Calculated properties

•N≡Ga3 dangling bond with an added F, near the interface of SiO₂ on polar-face GaN, at a depth of 1.1 Å in GaN, measured from interface 2 between its N face (0001̄) and SiO₂ by r2SCAN (remark: one site in one model; the site was built around H, so may be tight; a lower structure may be missing; the passivant doesn't stay bonded at the defect; the defect moves or rebonds away from this site; not checked against measurements) → binding energy with respect to atomic F (positive = exothermic binding), q = -1 → -1 2.12 eV, F binding energy E_b (free-atom reference, positive if bound, E_F at the GaN CBM) 2.76 eV
carbon on the oxygen site with added fluorine near the interface of a-Al₂O₃ on a-InGaZnO₄, distance from interface 2 into the amorphous InGaZnO₄: 6.3 Å by HISS (remark: one site in one model; includes a wider rearrangement of the stack; a lower state of another sort isn't counted; an unsure charge correction; its depth differs with its charge; not checked against measurements) → energy released on binding a free F atom, with the Fermi level at the valence-band maximum of amorphous InGaZnO₄ 0.53 eV, dissociation energy for release of a free F atom, E_F at midgap of a-InGaZnO₄ 2.30 eV, energy released on binding a free F atom, with the Fermi level at the conduction-band minimum of amorphous InGaZnO₄ 5.64 eV
O vacancy near the Al₂O₃-on-Ge(001) interface after F addition to the defect, 0.4 Å into amorphous Al₂O₃ from interface 1, the upper Ge(001) face against Al₂O₃ by HISS (remark: one site in one model; includes a wider rearrangement of the stack; the carrier is trapped on other atoms nearby; its rebonding leaves an atom further out short of a bond; its depth differs with its charge; not checked against measurements) → binding energy with respect to atomic F (positive = exothermic binding), q = -1 → -1 5.10 eV
an As dangling bond (backed by three Ga) with added F near the interface of HfO2 on GaAs(110), 1.1 Å into the GaAs from interface 2, the lower (110) face of GaAs against HfO2 by r2SCAN (remark: one site in one model; the site was built around H, so may be tight; a lower structure may be missing; the passivant doesn't stay bonded at the defect; the defect moves or rebonds away from this site; its depth differs with its charge; not checked against measurements) → binding energy with respect to atomic F (positive = exothermic binding), q = -1 → -1 5.04 eV, E_b vs. free F atom (E_F = E_V of GaAs, positive when bound) 5.04 eV, F binding energy E_b (free-atom reference, positive if bound, E_F at GaAs midgap) 5.34 eV, F binding energy E_b (free-atom reference, positive if bound, E_F at the GaAs CBM) 5.76 eV
tin on the indium site with added fluorine near the interface of a-HfO₂ on a-In₂O₃, distance from interface 1 into the amorphous In₂O₃: 0.3 Å by HSE06 (remark: one site in one model; not checked against measurements) → binding energy with respect to atomic F (positive = exothermic binding), q = +1 → +1 2.05 eV
interfacial N dangling bond backed by two Ga and one Al, with F added, in Si₃N₄ on the polar faces of Al₀.₂₅Ga₀.₇₅N, at a depth of 1.0 Å in Al₀.₂₅Ga₀.₇₅N, measured from interface 2 between its N face (0001̄) and Si₃N₄ by HSE06 (remark: one site in one model; the defect moves or rebonds away from this site; the site was built around H, so may be tight; a lower structure may be missing; the passivant doesn't stay bonded at the defect; its depth differs with its charge; not checked against measurements) → binding energy with respect to atomic F (positive = exothermic binding), q = -1 → -1 3.16 eV, F binding energy E_b (free-atom reference, positive if bound, E_F at Al₀.₂₅Ga₀.₇₅N midgap) 3.30 eV, F binding energy E_b (free-atom reference, positive if bound, E_F at the Al₀.₂₅Ga₀.₇₅N CBM) 5.16 eV